[r2SCAN+rVV10] Hg5Te4S (space group P3m1): enthalpy of formation = -0.1 eV per atom
[DFT-HSE06] Li2SiTe4Zn (space group I-42m): enthalpy of formation = -0.6 eV per atom
[DFT-r2SCAN] Nd3Rh3Si (space group Cmcm): enthalpy of formation = -0.8 eV per atom
[DFT-r2SCAN] BaPd2Sb2 (space group P4/nmm): enthalpy of formation = -0.9 eV per atom